DFT results

* cubic perovskite BaRuO₃: DFT (r2SCAN) wavelength (dip in reflectance) 700 nm, reflectance (dip in reflectance) 6 %
* potassium gold selenide K₂Au₂Se₃ (space group C2/c, #15): r2SCAN+rVV10 volume 29 Å³ per atom
* La₃Mg₃In₈ intermetallic (space group Immm, #71): DFT (r2SCAN) formation energy -0.5 eV per atom
* Pd4CuAl (space group C2/m): DFT (r2SCAN) interband ε2 (0.5 eV) 43, interband ε2 (0.75 eV) 27, interband ε2 (1 eV) 27, interband ε2 (1.25 eV) 26, interband ε2 (1.5 eV) 22, interband ε2 (2 eV) 16
* K3Sc3NpTe8 (space group R-3m): r2SCAN+rVV10 effective density of valence states at 300 K 2.4e+19 per cm³, distance to the next valence band of its spin 0.00 eV, distance to the valence top of the other spin 0.23 eV
* barium molybdenum fluoride BaMo₂F₈ (space group Immm, #71): r2SCAN+U shifted to the HSE06 gap onset of direct absorption at 1 per μm 4.63 eV, calculated onset above band gap 0.41 eV, onset of direct absorption at 10 per μm 5.14 eV, direct absorption at 589 nm 0.00 per μm, efficiency of an ideal solar cell 0.5 μm thick by direct absorption 0.0 %
* SrAgAuZn (space group R3m): DFT (r2SCAN) reflectance (450 nm) 63 %, reflectance (550 nm) 69 %, reflectance (633 nm) 72 %, reflectance (650 nm) 73 %
* HfNb3(PO4)6 (space group R3): DFT (r2SCAN) formation energy -2.7 eV per atom